Simulation summary

* Nb(NH2)F4 + NH3 → Nb(NH2)2F3 + HF (gas-phase protonolysis): transition-state theory with Eckart tunneling on PW6B95-D3(BJ)//ωB97X-D3(BJ) (remark: the same calculation in ωB97M-V missed its lab check on rates) log10(k_∞/cm³ molecule⁻¹ s⁻¹) at 100 °C -22.0, log10(k_∞/cm³ molecule⁻¹ s⁻¹) at 200 °C -20.1, log10(k_∞/cm³ molecule⁻¹ s⁻¹) at 300 °C -18.8, log10(k_∞/cm³ molecule⁻¹ s⁻¹) at 400 °C -17.9